Calculated properties

formula & symmetry & theory & largest spin moment on one atom [μB] \\
\hline
Ba2RuFeO6 & Fm-3m & hybrid DFT (HSE06) & 4.171 \\